First-principles data

## ordered WSe1.5Te0.5 [No. 12], nanosheet, 2 layers
HSE06@PBE results
calculated direct gap Eg,dir: 1.816 eV

## Co2Al [No. 164], (11-20)-oriented surface, 7.9 Å film
EAM (force field) results
surface energy γ: 1.49 J/m2

## ordered InSe0.5S0.5 [No. 160], nanosheet, 3 layers
RPBE+D3 results
remark: doubtful
ionization potential (IP): 5.76 eV

## ordered Nb3Al0.5In0.5 [No. 200]
MACE-MPA-0 (machine-learned potential) results
elastic Debye temperature θD: 358.4 K

## ZB gallium(III) arsenide, (110)-oriented surface, 10.2 Å film
HSE06@PBE results
calculated band gap: 1.41 eV
observed: bulk GaAs (cubic, F-43m): band gap 1.42 eV (direct)

## NiAs-type nickel bismuthide, (11-20)-oriented surface, 10.3 Å film
DFT (PBEsol) results
electron work function: 4.32 eV

## ordered Sr0.25Ca0.75Si2 [No. 21]
PBE+D3(BJ) results
remark: doubtful: it includes the strain energy of another functional's geometry
E_form: -0.42 eV per atom

## perovskite-type ScRh3B, titanium substitutional on scandium (TiSc), 25% Ti
DFT (PBEsol) results
N(E) within ~0.4 eV of EF: 0.456 states/eV per atom